Within r2SCAN+rVV10, the band of the bend of NH bonded to two Si (mixed with the antisymmetric Si-N stretch of NH bonded to two Si; the lower in wavenumber of 2 such; one mode per cell) at the reacting site after the step Ru(chd)(CO)3 → Ru(chd)(CO)2* + CO (chd = 1,3-cyclohexadiene) on β-Si3N4(0001) surface terminated with 6.0 NH2 and 6.0 NH per nm² (1.5 nm² cell) (remark: the product may have lower forms) is found to have a relative contribution of the named vibration to the band of 69 %.
The band of the Al-O stretch of OH bonded to two Al (mixed with the Al-O stretch of OH bonded to two Al and Ru; one mode per cell) at the reacting site after the step O-H* + Ru(EtCp)2 → O-Ru(EtCp)* + EtCpH on hydroxylated α-Al2O3(0001), with 15.3 bridging OH per nm² (1.4 nm² cell) was studied in r2SCAN+rVV10 (remark: the product may have lower forms; less sure, as it couples to atoms that were held), where its relative contribution of the named vibration to the band equals 44 %.